DFT results

LAK on r²SCAN geometries gives a Ga atom (bonded to 4 O; 3.33 Å from the defect) at an O vacancy (charge +2; the missing O was bonded to 1 In, 1 Ga and 1 Zn; nearest metals Zn at 2.0 Å, In at 2.3 Å, Ga at 2.9 Å, Zn at 3.2 Å and Ga at 3.3 Å) in InGaZnO4 (amorphous, low density, 4.75 g/cm³) (remark: such values missed their lab check; a learned potential made the glass) a C_Q(⁷¹Ga) of 13.6 MHz. r²SCAN with semicore states predicts that a Ga atom (bonded to 5 O at 1.85 to 2.24 Å) in glassy Ga2O3 (pristine, quenched model 3) (remark: such values missed their lab check; a learned potential made the glass; the sign means little, as η is near 1) has a C_Q(⁷¹Ga) of -16.8 MHz. r2SCAN gives a Ga atom (bonded to 4 O; 3.84 Å from the defect) at interstitial H (charge +1; as a hydroxyl; nearest metals Ga at 2.5 Å, Ga at 2.5 Å, Zn at 2.6 Å, Zn at 2.9 Å and Ga at 3.1 Å) in amorphous GaZnO_x (Ga/Zn = 5/1) (remark: such values missed their lab check; a learned potential made the glass) a C_Q(⁷¹Ga) of 28.8 MHz and a quadrupole asymmetry parameter η of 0.21. r2SCAN predicts that a Ga atom (bonded to 4 O at 1.81 to 1.89 Å) (the 2nd highest in coupling of 3 such) in amorphous In-Ga oxide (In:Ga = 1:2) (defect-free, quenched sample 2) (remark: such values missed their lab check; a learned potential made the glass) has a C_Q(⁷¹Ga) of -15.3 MHz and a quadrupole asymmetry parameter η of 0.53. HSE06 on r²SCAN geometries gives a Ga atom (bonded to 4 O; 3.98 Å from the defect) at an O vacancy holding two H (charge +2; as one H on metal and a hydroxyl; the missing O was bonded to 2 Ga and 1 Zn; nearest metals Ga at 1.7 Å, Zn at 1.9 Å, Ga at 2.5 Å, Ga at 3.1 Å and In at 3.5 Å) in amorphous multicomponent oxide with In, Ga and Zn cations in a mole ratio of 1:3:2 (remark: such values missed their lab check; a learned potential made the glass) a C_Q(⁷¹Ga) of 9.9 MHz. r2SCAN gives a Ga atom (bonded to 5 O; 2.87 Å from the defect) at an O vacancy holding two H (charge +2; as one H on metal and a hydroxyl; the missing O was bonded to 1 In and 2 Ga; nearest metals Ga at 2.0 Å, In at 2.0 Å, Ga at 2.5 Å, Zn at 3.5 Å and Ga at 3.5 Å) in amorphous In-Ga-Zn oxide (In:Ga:Zn = 2:3:1) (remark: such values missed their lab check; a learned potential made the glass) a C_Q(⁷¹Ga) of -24.1 MHz and a quadrupole asymmetry parameter η of 0.47. r2SCAN predicts that a Ga atom (bonded to 4 O; 2.62 Å from the defect) at interstitial H (charge -1; as a hydroxyl; nearest metals Ga at 2.5 Å, Ga at 2.6 Å, In at 2.7 Å, In at 2.7 Å and In at 2.8 Å) in amorphous multicomponent oxide with In, Ga and Zn cations in a mole ratio of 2:1:1 (remark: such values missed their lab check; a learned potential made the glass; metals trap two of the electrons, and in HSE06 such forms are almost never as stable as charge +1; includes a lasting rearrangement of the glass) has a C_Q(⁷¹Ga) of 11.6 MHz and a quadrupole asymmetry parameter η of 0.54. LAK on r²SCAN geometries predicts that a Ga atom (with a share of the trapped electrons; neighbours O at 1.97, 1.97 and 1.98 Å; H at 1.88 Å; nearest metal Zn at 2.37 Å; 1.82 Å from the defect) at an O vacancy holding one H (charge -1; as H on metal; the missing O was bonded to 2 Ga and 1 Zn; nearest metals Ga at 1.8 Å, Zn at 2.0 Å, Ga at 2.4 Å, Zn at 2.5 Å and Zn at 3.1 Å) in amorphous multicomponent oxide with In, Ga and Zn cations in a mole ratio of 1:3:6 (remark: such values missed their lab check; a learned potential made the glass; it may ionize in a larger cell; metals trap two of the electrons, and in HSE06 such forms are almost never as stable as charge +1) has a C_Q(⁷¹Ga) of -20.0 MHz and a quadrupole asymmetry parameter η of 0.18. LAK on r²SCAN geometries predicts that a Ga atom (bonded to 4 O; to 5 O without the defect; 2.61 Å from the defect) at interstitial H (charge -1; as a hydroxyl; nearest metals Ga at 2.5 Å, Ga at 2.6 Å, Ga at 2.6 Å, In at 2.7 Å and Ga at 3.4 Å) in amorphous multicomponent oxide with In, Ga and Zn cations in a mole ratio of 1:2:1 (remark: such values missed their lab check; a learned potential made the glass; metals trap two of the electrons, and in HSE06 such forms are almost never as stable as charge +1; includes a lasting rearrangement of the glass) has a C_Q(⁷¹Ga) of 11.1 MHz. HSE06 on r²SCAN geometries predicts that a Ga atom (bonded to 4 O; 3.78 Å from the defect) at interstitial H (charge +1; as a hydroxyl; nearest metals In at 2.7 Å, Ga at 2.7 Å, In at 2.7 Å, Ga at 2.8 Å and In at 2.9 Å) in amorphous In-Ga oxide (In:Ga = 1:1) (remark: such values missed their lab check; a learned potential made the glass; includes a lasting rearrangement of the glass) has a C_Q(⁷¹Ga) of 8.2 MHz. r2SCAN predicts that a Ga atom (bonded to 4 O; 2.88 Å from the defect) at interstitial H (charge -1; as a hydroxyl; nearest metals In at 2.4 Å, In at 2.5 Å, Ga at 2.9 Å, Ga at 2.9 Å and In at 3.1 Å) in amorphous multicomponent oxide with In, Ga and Zn cations in a mole ratio of 4:2:3 (remark: such values missed their lab check; a learned potential made the glass; it may ionize in a larger cell; metals trap two of the electrons, and in HSE06 such forms are almost never as stable as charge +1; includes a lasting rearrangement of the glass) has a C_Q(⁷¹Ga) of 21.8 MHz and a quadrupole asymmetry parameter η of 0.43. LAK on r²SCAN geometries gives a Ga atom (bonded to 4 O at 1.83 to 1.86 Å) in amorphous GaZnO_x (Ga/Zn = 1/2) (pristine, quenched model 1) (remark: such values missed their lab check; a learned potential made the glass) a C_Q(⁷¹Ga) of 6.2 MHz.